Crystal; Space group; System; Functional; Remark; Result
WTi2S5Te; P3m1; -; r2SCAN+D3(BJ); -; formation enthalpy -1.1 eV/atom
Ca2WS5; C2; -; DFT-r2SCAN; doubtful; static dielectric constant 13
YSc3Al4Si4; Cm, monoclinic; -; DFT-r2SCAN; -; formation enthalpy -0.6 eV/atom
Sc2GaN3; Immm, orthorhombic; biaxially strained by -1.2% in the (001) plane; DFT-HSE06; -; calculated lowest direct band-gap energy E_dir 2.675 eV